Task: estimate the DFT (PBEsol) result for TiW [Cmmm].
Answer: electronic density of states near the Fermi level (within about 0.2 eV) 1.345 states/eV per atom and Fermi-surface average of vF 4.155 10⁵ m/s

Q: What does r2SCAN meta-GGA give for a (11-20)-oriented surface of N4Nb3V [P-6m2] (5.8 Å film)?
A: The electronic density of states near the Fermi level (within about 0.2 eV) is 0.579 states/eV per atom.

Q: What does DFT (PBEsol) give for the (001) surface of B20 PtAl [P213] (9.8 Å film)?
A: The electronic density of states near the Fermi level (within about 0.2 eV) is 0.295 states/eV per atom.

Task: estimate the DFT (PBEsol) result for AgInSn [P3m1].
Answer: electronic density of states near the Fermi level (within about 0.2 eV) 0.434 states/eV per atom

Q: What does DFT (PBE) give for a (010) film of VNi2 (about 7 Å thick, with Cr for the outermost V)?
A: The electronic density of states near the Fermi level (within about 0.2 eV) is 1.291 states/eV per atom, the DOS spin polarization near EF is -0.46 % and the maximum local spin moment is 2.696 μB.

Q: What does DFT (PBEsol) give for a (100)-oriented surface of GeSi5W3 [Fmm2] (4.6 Å film)?
A: The electronic density of states near the Fermi level (within about 0.2 eV) is 0.740 states/eV per atom.

Q: What does revPBE give for a slab model of the (10-10) surface of TaN (tantalum mononitride) (about 7 Å thick)?
A: The electronic density of states near the Fermi level (within about 0.2 eV) is 0.369 states/eV per atom.

Task: estimate the r2SCAN meta-GGA result for the (010) surface of HfZrN2 [C2/m] (4.8 Å film).
Answer: electronic density of states near the Fermi level (within about 0.2 eV) 0.620 states/eV per atom

Task: estimate the r2SCAN meta-GGA result for the (100) surface of SnBi [I-4m2] (15.5 Å film).
Answer: electronic density of states near the Fermi level (within about 0.2 eV) 0.491 states/eV per atom

Q: What does DFT (PBEsol) give for the (10-11) surface of Mo2N [R-3m] (12.2 Å film)?
A: The electronic density of states near the Fermi level (within about 0.2 eV) is 0.612 states/eV per atom.

Q: What does PW91 give for a (001)-oriented surface of alpha-molybdenum digermanide (17.1 Å film)?
A: The electronic density of states near the Fermi level (within about 0.2 eV) is 0.306 states/eV per atom.

Task: estimate the DFT (PBE) result for a (010)-oriented surface of C54 titanium disilicide [Fddd] (4.1 Å film).
Answer: electronic density of states near the Fermi level (within about 0.2 eV) 0.753 states/eV per atom

Q: What does DFT (PBEsol) give for a (100)-oriented surface of GePd2Si [Pmn21] (7.0 Å film)?
A: The electronic density of states near the Fermi level (within about 0.2 eV) is 0.353 states/eV per atom.

Task: estimate the r2SCAN meta-GGA result for B2 TiRu [Pm-3m].
Answer: electronic density of states near the Fermi level (within about 0.2 eV) 0.233 states/eV per atom and Fermi-surface average of vF 6.861 10⁵ m/s

Q: What does WC give for the (110) surface of B2 RuAl [Pm-3m] (8.4 Å film)?
A: The electronic density of states near the Fermi level (within about 0.2 eV) is 0.863 states/eV per atom.

Task: estimate the vdW-DF-C09 result for PtPd2Hg [C2/m].
Answer: electronic density of states near the Fermi level (within about 0.2 eV) 0.934 states/eV per atom and Fermi-surface average of vF 3.098 10⁵ m/s

Task: estimate the DFT (PBE) result for a slab model of the (110) surface of MgO (magnesia) (about 7 Å thick, with Ni for the outermost Mg).
Answer: electronic density of states near the Fermi level (within about 0.2 eV) 0.355 states/eV per atom, DOS spin polarization near EF -96.59 % and maximum local spin moment 1.496 μB

Task: estimate the rev-vdW-DF2 result for a (110)-oriented surface of zinc blende tantalum monocarbide (10.2 Å film).
Answer: electronic density of states near the Fermi level (within about 0.2 eV) 0.421 states/eV per atom

Q: What does rVV10 give for SnCuO2 [P4mm] (remark: doubtful)?
A: The electronic density of states near the Fermi level (within about 0.2 eV) is 0.357 states/eV per atom.

Task: estimate the PW91 result for body-centered cubic gold.
Answer: electronic density of states near the Fermi level (within about 0.2 eV) 0.285 states/eV per atom and Fermi-surface average of vF 14.02 10⁵ m/s

Task: estimate the DFT (PBE) result for a (110)-oriented surface of Ge2Si2TiZr [F222] (6.6 Å film).
Answer: electronic density of states near the Fermi level (within about 0.2 eV) 0.500 states/eV per atom

Q: What does DFT-LDA give for the (110) surface of PtNiSi [F-43m] (3.9 Å film)?
A: The electronic density of states near the Fermi level (within about 0.2 eV) is 0.559 states/eV per atom.

Task: estimate the r2SCAN meta-GGA result for a two-dimensional structure of 1T-PtSSe (4 layers) (remark: doubtful).
Answer: electronic density of states near the Fermi level (within about 0.2 eV) 0.136 states/eV per atom

Task: estimate the DFT-LDA result for a (101)-oriented surface of FeMn [P4/mmm] (11.9 Å film) (remark: doubtful).
Answer: electronic density of states near the Fermi level (within about 0.2 eV) 1.363 states/eV per atom